DFT results

wurtzite aluminum nitride, Ta-on-Al substitution, charge 0, spin 1, about C3v symmetry, nucleus: Al with 4 N at 1.89 to 1.97 Å, 4.62 Å from the atom with the most spin by HSE (remark: the isotropic part lacks core polarization) => isotropic component of the aluminum-27 hyperfine interaction -1.63 MHz, axial part b of the aluminum-27 hyperfine interaction (A∥ = A_iso + 2b) -0.05 MHz
α-alumina (space group R-3c, #167), F-on-O substitution complexed with a Ca-on-Al substitution, charge -1, spin 1/2, about C1 symmetry, nucleus: Al with 5 O at 1.83 to 2.03 Å, with the most spin by r2SCAN on HSE06 geometries (remark: this charge is never the stable one; the isotropic part lacks core polarization) => isotropic component of the aluminum-27 hyperfine interaction 747 MHz, axial part b of the aluminum-27 hyperfine interaction (A∥ = A_iso + 2b) 29.8 MHz